Calculated properties

Ca2SrTe3 in Immm, (001) surface, thickness t = 13.6 Å by DFT-HSE06 -> surface energy γ 0.7 J/m2
Pd2Pt4Nb in C2/m, (100) surface, thickness t = 8.7 Å by optPBE-vdW (remark: doubtful: it includes the strain energy of another functional's geometry) -> surface energy γ 2.0 J/m2
LaIr4Ge6 in I-42m, (001) surface, 13.4 Å film by DFT-PBEsol -> surface energy γ 1.3 J/m2
CuPdHf in P4/mmm, (110) surface, thickness t = 4.7 Å by vdW-DF-C09 (remark: doubtful: it includes the strain energy of another functional's geometry) -> surface energy γ 2.1 J/m2
HfCu2Ba2S5 in C2/m, (010) surface, thickness t = 7.8 Å by DFT-PBEsol -> surface energy γ 0.6 J/m2
SnCuCa in P-62m, (10-10) surface, thickness t = 19.1 Å by DFT-r2SCAN -> surface energy γ 1.0 J/m2
Cu2MgSe2 in R-3m, (10-11) surface, thickness t = 10.0 Å by vdW-DF-cx (remark: doubtful: it includes the strain energy of another functional's geometry) -> surface energy γ 0.6 J/m2
Pd2SrP4 in I4/mmm, (100) surface, thickness t = 3.4 Å by HISS (remark: doubtful: it includes the strain energy of another functional's geometry) -> surface energy γ 0.8 J/m2
Ta2Nb4CN5 in C2/m, (100) surface, 16.9 Å film by MS-B86bl (remark: doubtful: it includes the strain energy of another functional's geometry) -> surface energy γ 2.3 J/m2
lapieite (NiCuSbS3), (010) surface, thickness t = 11.1 Å by r²SCAN+rVV10 -> surface energy γ 0.8 J/m2
RhRuCaC2 in I-4m2, (100) surface, thickness t = 11.1 Å by DFT-PBEsol -> surface energy γ 1.6 J/m2
Al9TaTi2 in C2/m, (100) surface, thickness t = 20.5 Å by DFT-HSE06 (remark: doubtful: it includes the strain energy of another functional's geometry) -> surface energy γ 1.7 J/m2
MoTi4 in I4/m, (110) surface, thickness t = 10.1 Å by DFT-PBEsol -> surface energy γ 1.8 J/m2
Ga2SiSe in I-42d, (110) surface, thickness t = 8.0 Å by DFT-HSE06 -> surface energy γ 0.7 J/m2
InTi5 in Amm2, (010) surface, thickness t = 8.8 Å by DFT-HSE06 (remark: doubtful: it includes the strain energy of another functional's geometry) -> surface energy γ 1.8 J/m2
In5N2P3 in Cm, (010) surface, 7.8 Å film by DFT-r2SCAN -> surface energy γ 0.7 J/m2
In3NSb2 in I-4m2, (100) surface, thickness t = 8.4 Å by DFT-r2SCAN -> surface energy γ 0.3 J/m2
Co5Mo in P-62m, (10-10) surface, thickness t = 11.3 Å by DFT-PBEsol -> surface energy γ 3.3 J/m2
MgSc2Pd4Sn in R-3m, (11-20) surface, 9.1 Å film by vdW-DF2 (remark: doubtful: it includes the strain energy of another functional's geometry) -> surface energy γ 0.9 J/m2
PdMoTiHf in P4mm, (110) surface, thickness t = 6.8 Å by mBEEF -> surface energy γ 2.1 J/m2
Ga2In3Te5 in I4/mmm, (110) surface, thickness t = 9.1 Å by DFT-PBEsol -> surface energy γ 0.3 J/m2
Rh3BSn in I4/mcm, (100) surface, thickness t = 8.6 Å by r²SCAN+SOC (remark: doubtful: it includes the strain energy of another functional's geometry) -> surface energy γ 1.7 J/m2
AlMg2NaS4 in I-42m, (100) surface, thickness t = 15.0 Å by WC (remark: doubtful: it includes the strain energy of another functional's geometry) -> surface energy γ 0.8 J/m2
GaRb4I5 in I4, (100) surface, thickness t = 5.6 Å by DFT-HSE06 (remark: doubtful: it includes the strain energy of another functional's geometry) -> surface energy γ 0.1 J/m2